According to PET-OMAD-S (machine-learned potential), CaCuP (P63/mmc) (remark: without LO-TO splitting) has a top optical phonon of 301 cm-1.

At the rigid-ion Morse (force field) level, Ca2ZnO3 (calcium zinc oxide) (Immm, orthorhombic) (+1.2% biaxial strain parallel to (001)) shows a volume of 12.4 Å³/atom.

At the MACE-MPA-0 (machine-learned potential) level, ZrMoCu6 intermetallic (Pmm2, orthorhombic) shows a volume of 13.7 Å³/atom.

According to DFT-r2SCAN, Cd5Se4Te (I-4m2) has a hole mass (harmonic mean over directions) of 0.230 m_e.